DFT results

tetragonal Zr<sub>2</sub>Se in P4/nmm / r²SCAN / ρ<sub>calc</sub> 6.71 g/cm^3 / cohesive energy (E<sub>coh</sub>) 5.62 eV per atom / Fermi-level density of states 0.535 per eV per atom
tetragonal ordered Co<sub>3</sub>Ge<sub>0.4</sub>Si<sub>0.6</sub> in P4/mmm / r²SCAN / bulk elastic modulus 204 GPa
triclinic Cd<sub>2</sub>FeRu(P<sub>2</sub>O<sub>7</sub>)<sub>2</sub> in P-1 / r²SCAN+D4 (remark: the magnetic order is undecided) / maximum atomic magnetic moment μ<sub>max</sub> 3.42 Bohr magnetons / μ_0M_s 0.00 T / energy of the lowest non-ferromagnetic order relative to the ferromagnetic state 0.0 meV per magnetic atom
trigonal CsCa<sub>4</sub>Hg<sub>2</sub>TlC<sub>16</sub> in P-3m1 / r²SCAN+rVV10 / shear modulus of elasticity 55 GPa / Young's modulus 136 GPa
tetragonal NaLiMgZn<sub>2</sub>Sn<sub>2</sub>S<sub>8</sub> in P-4 / r²SCAN / bulk elastic modulus 42 GPa
orthorhombic Zr<sub>4</sub>Ge<sub>2</sub>Bi in Cmce / r²SCAN / ρ<sub>calc</sub> 8.05 g/cm^3 / signed distance to the hull of all other phases (positive above) -5 meV/atom / cohesive energy (E<sub>coh</sub>) 5.47 eV per atom / Fermi-level density of states 0.60 per eV per atom
CsY3Ga2Te4 in P2/m / r²SCAN+rVV10 / shear modulus of elasticity 15 GPa / Young's modulus 38 GPa
cubic Th3P4-type titanium(IV) nitride / HSE / calculated bandgap energy 1.04 eV [measured: Ti3N4 (phase not stated): optical gap 0.93 eV]
orthorhombic NiIn in Cmcm / r²SCAN / net magnetization 0.00 μB per atom
tetragonal BiMgSbO<sub>6</sub> in P4<sub>2</sub>nm / HSE / volume per atom 11.8 Å^3/atom
triclinic Pt<sub>19</sub>Ag<sub>6</sub>Au<sub>5</sub>B<sub>4</sub> in P1, (001) slab / RPBE / C adsorption energy (RPBE) 3.37 eV / ΔE<sub>ads</sub>(CH<sub>3</sub>) at the RPBE level 0.66 eV / RPBE adsorption energy of C relative to that of CH<sub>3</sub> 2.71 eV
rhombohedral NiAl<sub>6</sub>TiO<sub>12</sub> in R3 / r²SCAN / E<sub>form</sub> -3.08 eV per atom
orthorhombic Li<sub>3</sub>Ti<sub>3</sub>Nb<sub>5</sub>Co<sub>8</sub>Si<sub>8</sub> in Amm2, (001) slab, no spin / r²SCAN (remark: may be polar) / surface formation energy 2.42 J/m2
cubic RhZnSb in F-43m / r²SCAN / ρ<sub>calc</sub> 8.59 g/cm^3 / signed distance to the hull of all other phases (positive above) 108 meV/atom / cohesive energy (E<sub>coh</sub>) 3.51 eV per atom / Fermi-level density of states 0.49 per eV per atom
tetragonal Pd<sub>4</sub>AgHg<sub>3</sub> in P4/mmm, (112) slab / RPBE (remark: on (112), next to Ag and Pd) / E<sub>ads</sub>(dissociated H<sub>2</sub>, adjacent fragments, RPBE) -0.07 eV
monoclinic C<sub>7</sub>N<sub>2</sub>S<sub>2</sub>F<sub>5</sub> in C2/c / an optimally tuned hybrid / calculated bandgap energy 2.90 eV
Zn2Ge3O8 in P4332, (100) surface / r²SCAN / ionisation energy 6.84 eV
orthorhombic Rh<sub>2</sub>AlB<sub>2</sub> in Cmmm / r²SCAN / bulk elastic modulus 231 GPa
monoclinic CoV<sub>3</sub>O<sub>9</sub> in C2/c / r²SCAN / bulk elastic modulus 53 GPa
monoclinic Ca<sub>11</sub>Co<sub>8</sub>PdGe<sub>12</sub>O<sub>48</sub> in C2 / r²SCAN+U / E<sub>form</sub> -2.18 eV per atom
rhombohedral ThPd<sub>3</sub> in R-3m / r²SCAN / net magnetization 0.00 μB per atom
Ca4Rh3H12 in Im-3m / r²SCAN / calculated bandgap energy 0.00 eV
hexagonal Hf<sub>12</sub>HgTl<sub>2</sub>Pb<sub>4</sub>B<sub>6</sub>Bi<sub>3</sub> in P-6m2 / r²SCAN+rVV10 / elongation of the crystal's equilibrium form 1 / flatness of the equilibrium crystal habit 4.24 / dominant facet family's share of the equilibrium crystal shape (ECS) area 70 % / surface energy weighted by Wulff facet area fractions 0.75 J/m2 / formation energy E<sub>f</sub> of 5 nm NPs -0.317 eV per atom
Nb2MoCN2 in Amm2, (001) surface / r²SCAN / surface formation energy 3.11 J/m2
monoclinic Rb<sub>3</sub>Ba<sub>10</sub>Cu<sub>2</sub>Nb<sub>15</sub>O<sub>50</sub> in P2/m / r²SCAN / shear modulus of elasticity 53 GPa / Young's modulus 136 GPa
hexagonal Sr<sub>3</sub>Sc<sub>4</sub>Zn<sub>10</sub> in P-6m2 / r²SCAN+rVV10 (remark: the magnetic order is undecided) / maximum atomic magnetic moment μ<sub>max</sub> 0.05 Bohr magnetons / μ_0M_s 0.02 T / absolute spin polarisation at the Fermi level 7 %
triclinic ordered Li<sub>2</sub>SrGe<sub>0.8</sub>Si<sub>0.2</sub>O<sub>4</sub> in P1 / r²SCAN / shear modulus of elasticity 53 GPa / Young's modulus 133 GPa
tetragonal Sc<sub>8</sub>RhTi<sub>31</sub>N<sub>40</sub> in P4/m, neutral nitrogen vacancy, N-rich / r²SCAN / E<sub>f</sub> 0.45 eV
orthorhombic RbCa<sub>2</sub>Au<sub>4</sub> in Immm, (112) slab / r²SCAN / workfunction 2.77 eV
monoclinic Ba<sub>2</sub>O(N<sub>3</sub>)F in C2/c / r²SCAN+rVV10 / ρ<sub>calc</sub> 4.48 g/cm^3 / signed distance to the hull of all other phases (positive above) 7 meV/atom / cohesive energy (E<sub>coh</sub>) 5.11 eV per atom
monoclinic PtTe<sub>4</sub> in P2/m / r²SCAN+rVV10 / shear modulus of elasticity 21 GPa / Young's modulus 54 GPa
Ir2CuB2 in P-3m1 / r²SCAN / bulk elastic modulus 219 GPa